Formula  Symmetry  System  Functional  Remark  Result  measured
lone Sn in HfO2, 2 nm on 1.3 nm of SiO2  -  -  HSE06 trap levels in multiphonon rate equations with Poisson's equation  -  log10 of the threshold voltage shift in mV -0.815  -
AsBaMg  P4/nmm  -  PBE  -  enthalpy of formation -0.8 eV atom⁻¹  -
Ir6P  P4/mmm  -  PBE  -  magnetic moment per atom 0.0 μ_B/atom  -
AuPtSr2  Fm-3m  (110) surface plane  r²SCAN  -  specific surface energy 0.6 J/m^2  -
CoNaNiO4  P2/m  -  HSE06  -  theoretical min. direct gap 1.90 eV  -
Cd2O6TeZn  P21/c  -  r²SCAN  -  mass density 7.37 g/cm^3; energy relative to competing phases 26 meV per atom; cohesive energy of the solid 3.64 eV atom⁻¹  -
homoepitaxial Pd(100) film grown at 390 K and 0.001 ML/s  -  -  PBE hop and exchange barriers with kinetic Monte Carlo  -  fraction of atoms incorporated into the seed layer by exchange 0.0 %  -
lead dibromide  P-3m1  -  r²SCAN+rVV10  -  magnetic moment per atom 0.0 μ_B/atom  -
AsMnSc  P-62m  double counting: fixed, kelvin: 600  PBEsol+DMFT at 600 K with a fixed double counting  -  magnetic-ion PDOS normalized to the total DOS at the poorer DMFT gap edge (0 when the gap is absent or determined by a wide band) 0.0 %  -
Cd3Zr  Pm-3m  -  PBE  -  magnetic moment per atom 0.0 μ_B/atom  -
sulvanite-type copper vanadium telluride  -  -  HSE06  -  theoretical min. direct gap 1.34 eV  -
NiSiSr  Pnma  (201) surface plane, nonmagnetic calculation  r²SCAN  -  specific surface energy 0.8 J/m^2  -
surface of H–Si(O)–CH2–Si–Cl dimers subjected to a strain of +2%  -  -  VASP (PBE, half hole)  -  ΔBE(Si 2p, right atom) 1.04 eV  -
O8P2ScY  I-4m2  -  r²SCAN  -  self-trapped hole (STH) binding energy 0.56 eV; hole polaron level depth (ε_pol − E_VBM) 1.74 eV  -
Mg2NH  Pmmn  -  r²SCAN+U, scaled to measurement  -  Mn²⁺ luminescence energy from r2SCAN+U 1.94 eV  -
LiPtAl2  Fm-3m  (110) surface  r²SCAN+rVV10  -  WF 3.8 eV  -
CoAl3O6  Pc  -  r²SCAN  -  mass density 4.61 g/cm^3; energy relative to competing phases 12 meV per atom; cohesive energy of the solid 6.06 eV atom⁻¹  -
Ge3V4Zn  I4/mcm  (101) surface plane  RPBE  -  E_ads(H) from RPBE -0.48 eV; E_ads(N) from RPBE -1.12 eV; RPBE adsorption energy difference E_ads(H) − E_ads(N) 0.64 eV  -
Nb2O12Se2W  C2  -  HSE06+D3  -  volume per atom 14 Å³ per atom  -
BiIO6  R3  -  optB86b-vdW  -  magnetic moment per atom 0.0 μ_B/atom  -
F4LaNbO2  P63/m  -  r²SCAN+rVV10  -  volume per atom 14 Å³ per atom  -
Al7Cu16Nd6  Fm-3m  interstitial H (H_i)  r²SCAN  4f moments left out  binding energy of a single interstitial H atom 1.27 eV; relaxation volume of one H interstitial -2.2 Å^3; ΔM_tot of the cell on adding one H atom 0.00 μ_B  -
S6Sn3Zr  Pm  -  r²SCAN+rVV10  -  magnetic moment per atom 0.0 μ_B/atom  -
ClF5Ra3  R3m  -  r²SCAN  -  theoretical bandgap energy 5.3 eV  -
Cl3Li2Tl  Immm  (010) surface plane  r²SCAN+rVV10  -  E_vac − E_VBM 6.6 eV  -
Ba4Ag3F11  Immm  -  r²SCAN+rVV10  -  volume per atom 17 Å³ per atom  -
AlIn3Sb4 structure under an imposed strain of −1%  -  -  PBEsol  -  energy above the parent binary compounds 4.7 meV per atom  -
uranyl oxide  Pm-3m  -  r²SCAN  -  mass density 6.69 g/cm^3; cohesive energy of the solid 6.72 eV atom⁻¹  density = 6.7 g/cm³ (δ, cubic)
InLi3O3  P-31m  -  r²SCAN  -  mass density 4.35 g/cm^3; cohesive energy of the solid 4.13 eV atom⁻¹  InLi3O3 (P-3c1): density = 4.4 g/cm³ (single crystal, X-ray density, X-ray diffraction)
Ba2O6PbU  P21/c  -  HSE06  -  theoretical bandgap energy 3.0 eV  -
Cs2Pb2O3  I213  -  r²SCAN  -  mass density 6.37 g/cm^3; energy relative to competing phases -52 meV per atom; cohesive energy of the solid 3.61 eV atom⁻¹  -
BaCuSb  P63/mmc  -  r²SCAN  -  volume per atom 29 Å³ per atom  -